- L12-ordered Pt3Co, Ge_{Pt}, 1 in 24: HSE12 DOS near EF (about ±0.4 eV) 0.425 states/eV per atom, electron spin polarization in an energy window around EF 1.07 %, net μ_spin per cell 24.74 Bohr magnetons, max. atomic spin moment ms 2.555 Bohr magnetons
- Ti5Ru (P63/mmc), (10-10) surface, 14.1 Å film: r²SCAN+SOC DOS near EF (about ±0.2 eV) 1.356 states/eV per atom